Calculated properties

Compound  Symmetry  System  Functional  Remark  Total energy with respect to the Cm configuration with 50% unlike-atom pairs [meV per atom]
ordered SnS0.5Se1.5  C2/m  C2/m-ordered, unlike-pair fraction 46%  DFT-LDA  doubtful: it includes the strain energy of another functional's geometry  0.064